## KCaCO3F (P-6m2), +1% isotropic strain within the (0001) plane
HSE06@PBE results
calculated band gap E_g: 6.2 eV

## zinc-blende gallium(III) nitride (F-43m)
HSE06 hybrid DFT results
calculated band gap E_g: 3.1 eV
experiment: band gap 3.23 eV (zincblende, 298 K)